a-InGaZnO₄, In atom (bonded to 6 O at 2.05 to 2.28 Å), defect-free, quenched sample 6 by LAK on r²SCAN geometries (remark: such values missed their lab check, which had only other elements; a learned potential made the glass) -> ¹¹⁵In C_Q 200 MHz